Computed values

1. FeSbO4 [I41md]: GGA-PBEsol density of electronic states g(E) within roughly 0.4 eV on either side of the Fermi level 0.362 states/eV per atom, near-E$_F$ spin polarization -62.90 %, maximum site-projected spin moment 2.557 μ_B
2. SrMg$_2$Ag$_2$ [I4/mmm]: HSE density of electronic states g(E) within roughly 0.2 eV on either side of the Fermi level 0.505 states/eV per atom
3. AuAlS$_2$ [P4$_2$/m]: DD-r2SCANH theoretical lowest direct bandgap 5.711 eV
4. As$_4$Te$_3$ [R$\bar{3}$m], under biaxial strain of -1.6% in the (0001) plane: GGA-PBEsol (remark: doubtful: it relaxed to a cell whose proportions differ from the given one's by over 8%) density of electronic states g(E) within roughly 0.2 eV on either side of the Fermi level 0.153 states/eV per atom, strain energy E$_s$ 4.299 meV/atom, mean in-plane stress (negative in compression) -1.597 GPa
5. PbZn$_7$O$_8$ [P3m1]: DD-r2SCANH theoretical lowest direct bandgap 3.770 eV
6. MnZnGa4O8 [F-43m], +2% biaxial strain in the (111) plane: TASK net magnetization 0.36 μB per atom
7. MgBeSnPbAs4 [C2], C2 order: GGA-PBEsol mean atomic volume 25.2 A^3/atom
8. Na$_2$AlGaS$_4$ [C2]: GGA-PBEsol ⟨d⟩ from the Na site to its 12 NNs 3.281 Å
9. VIr$_4$Co$_3$ [I4/mmm]: GGA-PBEsol density of electronic states g(E) within roughly 0.2 eV on either side of the Fermi level 1.129 states/eV per atom, near-E$_F$ spin polarization 1.92 %, Voigt–Reuss–Hill shear modulus 181.1 GPa, Hill-averaged Young's modulus 447.8 GPa, C$_{11}$ 447.0 GPa, C$_{12}$ 168.1 GPa
10. TiZrCr [Imma]: MACE-MPA-0 (machine-learned potential) Voigt–Reuss–Hill shear modulus 36.46 GPa, Hill-averaged Young's modulus 99.61 GPa, ν (Hill average) 0.366, speed of sound (longitudinal, polycrystalline) 5.277 km/s, shear sound speed (polycrystalline) 2.427 km/s, Debye temperature from elastic constants 316.1 K
11. 2H-niobium diselenide: r2SCAN+D3(BJ) (remark: doubtful: a label or description may not fit the structure that was computed) density of electronic states g(E) within roughly 0.2 eV on either side of the Fermi level 0.927 states/eV per atom, Voigt–Reuss–Hill shear modulus 23.01 GPa, Hill-averaged Young's modulus 59.25 GPa, energy difference ΔE with respect to the octahedral 1T phase -25.28 meV/atom
12. In2SbAl2P5 [I-4m2]: r²SCAN mass per unit volume 3.788 g/cm^3, average nearest-neighbor distance 2.488 Å, lattice constant a 4.051 Å, c 29.94 Å, ⟨d⟩ from the Sb site to its 4 NNs 2.720 Å
13. RhSn$_2$ [Cmce], under biaxial strain of -1% in the (010) plane: LDA density of electronic states g(E) within roughly 0.4 eV on either side of the Fermi level 0.386 states/eV per atom
14. Ta3W2Ni [Cmmm]: WC density of electronic states g(E) within roughly 0.2 eV on either side of the Fermi level 0.900 states/eV per atom
15. Hf$_2$ZrNbS$_8$ [P3m1], at p = 6 GPa: HSE06+D3(BJ) density of electronic states g(E) within roughly 0.4 eV on either side of the Fermi level 0.162 states/eV per atom
16. InGaSSe, 2D sheet, biaxial strain ε$_∥$ = +1.5%: GLLB-SC theoretical band gap 2.87 eV
17. AuCuBrI [P3m1]: GW (G0W0@HSE06) theoretical band gap 1.38 eV
18. C$_{10}$H$_6$As$_4$O$_4$ [Fmmm]: r²SCAN density of electronic states g(E) within roughly 0.4 eV on either side of the Fermi level 0.053 states/eV per atom
19. InSbSe$_2$ [P4/mmm]: MACE-MPA-0 (machine-learned potential) (remark: doubtful: the cell is unstable against strain in DFT) C$_{44}$ 5.60 GPa, ν (Hill average) 0.353, speed of sound (longitudinal, polycrystalline) 3.080 km/s, shear sound speed (polycrystalline) 1.467 km/s, Debye temperature from elastic constants 165.1 K
20. Re$_3$S$_3$Se$_2$Te [P3m1]: LDA density of electronic states g(E) within roughly 0.2 eV on either side of the Fermi level 0.916 states/eV per atom, maximum site-projected spin moment 0.000 μ_B
21. C$_6$H$_6$Se$_4$ [P2$_1$], at p = 1.5 GPa: rVV10 mean atomic volume 12.8 A^3/atom
22. CuGaOTe [P4/nmm]: r²SCAN mean atomic volume 16.8 A^3/atom
23. HfCu4Zn [F-43m]: r²SCAN ΔE$_f$ -0.16 eV per atom
24. BaPbHgO$_2$Br$_2$ [Cm]: GGA-PBEsol effective mass of electrons 0.69 m0